Ca2Ni3O8 (R-3m) was studied in a learned potential, on slabs that it relaxed and DFT didn't, where its mean surface energy of the equilibrium shape, from slabs that a learned potential relaxed and DFT didn't equals 1.37 J/m², its share of the equilibrium shape on its main form of face, from slabs that a learned potential relaxed and DFT didn't equals 25 %, its flatness of the equilibrium shape, from slabs that a learned potential relaxed and DFT didn't equals 1.11, its elongation of the equilibrium shape, from slabs that a learned potential relaxed and DFT didn't equals 1 and its sphericity of the equilibrium shape, from slabs that a learned potential relaxed and DFT didn't equals 0.96.

Within r²SCAN, CsCl-type BeCo (no spin) is found to have a formation energy of -0.17 eV per atom.

The (110) surface of CdSiP2 (I-42d) was studied in r2SCAN+rVV10, where its ionization potential equals 5.75 eV.

Within HSE06, As2BeSn (Pna21) is found to have a calculated band gap of 1.08 eV.

Ga5Hg4KS6Se6 (P1) was studied in r²SCAN, where its binding energy of a hydrogen-like donor equals 15.03 meV, its orbital radius of a hydrogen-like donor equals 34.2 Å and its static permittivity that screens a point charge equals 14.0.

Within r2SCAN+rVV10, PbPdTa4 (P4/nmm) is found to have a net magnetic moment of 0.00 μB per atom.

Within r²SCAN, LiScC (F-43m) is found to have a volume of 12.5 Å³ per atom.

Within r2SCAN+rVV10, PtTiS4 (P4122) is found to have a net magnetic moment of 0.00 μB per atom.

Within G0W0 from r2SCAN, before the exciton, Sr2Si3O8 (P21/c) is found to have a calculated band gap by G0W0, before the exciton of 7.65 eV.

GeNd2O5 (P21/c) was studied in r²SCAN, where its density equals 6.30 g/cm³ and its energy above competing phases equals -16 meV/atom. Experiment gives GeNd2O5 (phase not stated) a density of 6.55 g/cm³.

AlNb7V7AsO32 (P1) was studied in r2SCAN+U, where its volume equals 10.5 Å³ per atom.

Within r2SCAN+U, K2NiO2 (I4/mmm) (element: O) is found to have an energy of a vacancy of O in a face of 4.49 eV.